First-principles data

[r²SCAN+rVV10] HfSn2S5Se (Cm) (remark: doubtful: it includes the strain energy of another functional's geometry): E_mix (ref. Hf3S5Se and Sn3S5Se, both Cm) = 30.35 meV atom⁻¹